Computed values

A neutral W-on-S antisite in a sheet of WS2 (36-atom cell, W-rich) was studied in DFT (PBE) (remark: doubtful: it includes the strain energy of another functional's geometry), where its defect formation enthalpy ΔHf equals 5.50 eV. AgCuIn4 (space group I422) was studied in DFT (PBE), where its atomic volume equals 21.9 Å³ per atom. the NiCoSi₂ (001) surface (space group P2₁) (13.3-Å-thick slab) was studied in PW91, where its density of states within about 0.2 eV of the Fermi energy equals 0.472 states/eV per atom. PdNiPt₄Si₃ (space group Pm) was studied in r2SCAN meta-GGA (remark: doubtful: it includes the strain energy of another functional's geometry), where its formation energy referenced to the Amm2 phases of Pt₄Pd₂Si₃ and Pt₄Ni₂Si₃ equals -7.963 meV atom⁻¹. FeAl₂Co₃ (space group P3̄m1) was studied in DFT (PBE) (remark: doubtful: it includes the strain energy of another functional's geometry), where its formation energy referenced to the Pm3̄m phases of CoFe and CoAl equals -6.222 meV atom⁻¹. Within HSE06 hybrid DFT, the (001) surface of GeSiO4 (space group P-421m) (16.7 Å film) is found to have a computed bandgap energy of 2.76 eV. Within RPBE, the NiFeB₂ (010) surface (space group Amm2) (7.1-Å-thick slab) is found to have a magnetic moment of 0.35 μB per atom. Within DFT (PBEsol), the hexagonal CdSe (101̄0) surface (11.2-Å-thick slab) is found to have a mean NN distance of 2.590 angstrom, a height difference between the highest and lowest nuclei in the film of 9.239 angstrom and a shortest nearest-neighbor distance of 2.526 angstrom. Within DFT (PBE), the neutral Ge_I defect (site 2 of 2) in TlGeI₃ (space group Cmcm) (cell size N_atoms = 30) is found to have a total spin moment per cell of 1 μB and a largest single-site spin moment (m_max) of 0.194 μB. LaYGa2O6 (space group R32) was studied in DFT-LDA, where its atomic volume equals 11.1 Å³ per atom. Within DFT-LDA, Sn₂GeSeTe₂ (space group P3m1) is found to have a computed largest spacing between adjacent energy levels near the Fermi level of 0.337 eV and a computed E_LUMO − E_HOMO of 0.337 eV. In3GaP4 (space group P1) was studied in PET-MAD-S 1.6 (machine-learned potential), where its atomic volume equals 24.3 Å³ per atom. Within DFT (PBE), the (110) surface of CuBS2 (space group I-42d) (5.3 Å film) is found to have an electron affinity χ of 4.48 eV. Within DFT (PBE), the neutral Vac_Ge defect (next to 1 Ge and 3 Sn) in Sn₂SiGe₃ (space group P3m1) (24-atom supercell, referenced to the pure elements) (remark: doubtful: it includes the strain energy of another functional's geometry) is found to have a defect formation enthalpy ΔHf of 1.07 eV. Within SevenNet-0 (machine-learned potential), the Co₂Fe (112̄0) surface (space group P6̄m2) (3.7-Å-thick slab) is found to have a surface energy σ of 2.22 J/m^2. Within vdW-DF-cx, a 2D sheet of CdPbTe₂ (space group R3m) (1 monolayer) (remark: doubtful: it includes the strain energy of another functional's geometry) is found to have a heat of formation of -0.02 eV per atom. Within SCAN, the C_N defect (next to 1 In, 4 Sc and 1 Y) in InScYN₃ (space group Imm2) (16.7% C-doped, under -1% (100) epitaxial strain) (remark: doubtful: the moment doesn't fit the electron count, so bands are partly filled on this k-mesh) is found to have a total spin moment per cell of 0.821 μB and a largest single-site spin moment (m_max) of 0.232 μB. Within rev-vdW-DF2, MoSn2S6 (space group C2/m) is found to have a density of states within about 0.2 eV of the Fermi energy of 0.446 states/eV per atom, a spin polarisation of the electronic states near the Fermi level of 33.23 % and a largest single-site spin moment (m_max) of 0.483 μB. NbCu₃Se₄ (space group P4̄2m) (ε_biaxial = -3%, strain plane (001) in the ordered-cell basis) was studied in DFT (PBEsol), where its unit-cell parameter a equals 5.426 angstrom and its c equals 5.674 angstrom. the TiLi₂O₃ (010) surface (space group C2/c) (4.3-Å-thick slab) was studied in DFT (PBEsol), where its surface energy σ equals 2.33 J/m^2. Within DFT (PBEsol), the P_Se defect in Cu₃Se₂ (space group P4̄2₁m) (P doping level: 12.5%) is found to have a unit-cell parameter a of 6.217 angstrom, a c of 4.294 angstrom, an avg. dopant–NN distance (6 neighbors) of 2.312 angstrom and a lattice volume change on a per-atom basis of -1.540 %. the In₃PAsSb (010) surface (space group Imm2) (8.7-Å-thick slab) was studied in DFT (PBEsol), where its mean NN distance equals 2.612 angstrom, its height difference between the highest and lowest nuclei in the film equals 7.258 angstrom and its shortest nearest-neighbor distance equals 2.511 angstrom. Within DFT (PBE), the SrLiSbS₃ (010) surface (space group P2₁/c) (12.4-Å-thick slab) is found to have a surface energy σ of 0.61 J/m^2. Within r2SCAN meta-GGA, the neutral Vac_O defect in RuO₂ (space group P4₂/mnm) (cell size N_atoms = 24) is found to have an average outward displacement of the defect's nearest neighbors of 0.028 angstrom and a displacement d_max of the most displaced host atom of 0.076 angstrom.